Calculated properties

According to DFT (r2SCAN), PmTb$_3$N$_4$ (P2/c) has a conduction-band density-of-states effective mass of 0.42 mₑ, an electron effective density of states (Nc) at 300 K of 6.7e+18 cm⁻³, a ΔE to next CB of 0.00 eV, a hole effective mass of 0.48 mₑ, a m$_h$* (DOS) of 1.2 mₑ and a N$_v$ at 300 K of 3.1e+19 cm⁻³.

At the r²SCAN+rVV10 level, Ca$_2$ScGaTe$_5$ (Cmc2$_1$) shows a conduction-band density-of-states effective mass of 0.59 mₑ, an electron effective density of states (Nc) at 300 K of 1.1e+19 cm⁻³, a ΔE to next CB of 0.13 eV, a hole effective mass of 0.63 mₑ, a m$_h$* (DOS) of 0.81 mₑ and a N$_v$ at 300 K of 1.8e+19 cm⁻³.

According to r²SCAN+U, Mn$_3$Cr$_3$Nb$_2$O$_{16}$ (P1) has a conduction-band density-of-states effective mass of 4.5 mₑ, an electron effective density of states (Nc) at 300 K of 2.4e+20 cm⁻³, a spacing of the two lowest conduction bands in the spin channel of the CBM of 0.84 eV, an energy offset to the CBM of the other spin channel of 1.52 eV, a hole effective mass of 6.4 mₑ and a m$_h$* (DOS) of 4.0 mₑ.

At the DFT (r2SCAN) level, CaAcAlS$_4$ (P2$_1$/m) shows a conduction-band density-of-states effective mass of 0.51 mₑ, an electron effective density of states (Nc) at 300 K of 9e+18 cm⁻³, a ΔE to next CB of 1.05 eV, a hole effective mass of 0.87 mₑ, a m$_h$* (DOS) of 1.4 mₑ and a N$_v$ at 300 K of 4.2e+19 cm⁻³.

According to DFT (r2SCAN), FrInH$_4$ (I4$_1$/amd) has a conduction-band density-of-states effective mass of 0.73 mₑ, an electron effective density of states (Nc) at 300 K of 1.6e+19 cm⁻³, a ΔE to next CB of 0.04 eV, a hole effective mass of 1.7 mₑ, a m$_h$* (DOS) of 3.8 mₑ and a N$_v$ at 300 K of 1.8e+20 cm⁻³.

At the DFT (r2SCAN) level, TlFe$_2$Se$_2$ (Cmcm) shows a conduction-band density-of-states effective mass of 5.5 mₑ, an electron effective density of states (Nc) at 300 K of 3.2e+20 cm⁻³, a spacing of the two lowest conduction bands in the spin channel of the CBM of 0.00 eV, a hole effective mass of 1.9 mₑ, a m$_h$* (DOS) of 6.8 mₑ and a N$_v$ at 300 K of 4.5e+20 cm⁻³.

According to r²SCAN+U, Na$_2$YMnO$_4$ (C2/c) has a conduction-band density-of-states effective mass of 8.2 mₑ, an electron effective density of states (Nc) at 300 K of 5.9e+20 cm⁻³, a spacing of the two lowest conduction bands in the spin channel of the CBM of 0.00 eV, a hole effective mass of 8.3 mₑ, a m$_h$* (DOS) of 7.5 mₑ and a N$_v$ at 300 K of 5.2e+20 cm⁻³.

At the r²SCAN+U+rVV10 level, C7H10CoN2O11 (P-1) shows a conduction-band density-of-states effective mass of 13 mₑ, an electron effective density of states (Nc) at 300 K of 1.2e+21 cm⁻³, a spacing of the two lowest conduction bands in the spin channel of the CBM of 0.01 eV, an energy offset to the CBM of the other spin channel of 0.01 eV, a hole effective mass of 42 mₑ and a m$_h$* (DOS) of 10 mₑ.

At the DFT (r2SCAN) level, Li2SrGeSe4 (I-42m) shows a conduction-band density-of-states effective mass of 0.40 mₑ, an electron effective density of states (Nc) at 300 K of 6.4e+18 cm⁻³, a ΔE to next CB of 2.31 eV, a hole effective mass of 0.73 mₑ, a m$_h$* (DOS) of 0.73 mₑ and a N$_v$ at 300 K of 1.6e+19 cm⁻³.

At the r²SCAN+rVV10 level, SmHCl$_2$ (R3m) shows a conduction-band density-of-states effective mass of 1.6 mₑ, an electron effective density of states (Nc) at 300 K of 5.3e+19 cm⁻³, a ΔE to next CB of 0.00 eV, a hole effective mass of 1.7 mₑ, a m$_h$* (DOS) of 1.8 mₑ and a N$_v$ at 300 K of 5.8e+19 cm⁻³.

At the r²SCAN+U level, BaNi(SeO$_3$)$_2$ (C2/c) shows a conduction-band density-of-states effective mass of 3.2 mₑ, an electron effective density of states (Nc) at 300 K of 1.4e+20 cm⁻³, a spacing of the two lowest conduction bands in the spin channel of the CBM of 0.00 eV, an energy offset to the CBM of the other spin channel of 1.99 eV, a hole effective mass of 4.0 mₑ and a m$_h$* (DOS) of 2.3 mₑ.

According to DFT (r2SCAN), Ag6PdF8 (P-31m) has a conduction-band density-of-states effective mass of 0.45 mₑ, an electron effective density of states (Nc) at 300 K of 7.5e+18 cm⁻³, a spacing of the two lowest conduction bands in the spin channel of the CBM of 1.21 eV, a hole effective mass of 18 mₑ, a m$_h$* (DOS) of 19 mₑ and a N$_v$ at 300 K of 2.1e+21 cm⁻³.

According to DFT (r2SCAN), Na$_5$NpO$_4$ (C2/m) has a conduction-band density-of-states effective mass of 2.3 mₑ, an electron effective density of states (Nc) at 300 K of 8.7e+19 cm⁻³, a spacing of the two lowest conduction bands in the spin channel of the CBM of 0.83 eV, a hole effective mass of 13 mₑ, a m$_h$* (DOS) of 9.9 mₑ and a N$_v$ at 300 K of 7.8e+20 cm⁻³.

According to DFT (r2SCAN), HfCrFeAl (F$\bar{4}$3m) has a conduction-band density-of-states effective mass of 5.5 mₑ, an electron effective density of states (Nc) at 300 K of 3.2e+20 cm⁻³, a spacing of the two lowest conduction bands in the spin channel of the CBM of 0.17 eV, an energy offset to the CBM of the other spin channel of 0.06 eV, a hole effective mass of 0.80 mₑ and a m$_h$* (DOS) of 0.95 mₑ.

At the DFT (r2SCAN) level, Sr$_3$MgNb$_2$O$_9$ (strontium magnesium niobate) (P$\bar{3}$m1) shows a conduction-band density-of-states effective mass of 0.83 mₑ, an electron effective density of states (Nc) at 300 K of 1.9e+19 cm⁻³, a ΔE to next CB of 0.11 eV, a hole effective mass of 1.9 mₑ, a m$_h$* (DOS) of 5.5 mₑ and a N$_v$ at 300 K of 3.2e+20 cm⁻³.

At the r²SCAN+U+rVV10 level, TlYCo2Cl8 (R-3) shows a conduction-band density-of-states effective mass of 29 mₑ, an electron effective density of states (Nc) at 300 K of 4e+21 cm⁻³, a spacing of the two lowest conduction bands in the spin channel of the CBM of 0.17 eV, a hole effective mass of 7.9 mₑ, a m$_h$* (DOS) of 12 mₑ and a N$_v$ at 300 K of 1e+21 cm⁻³.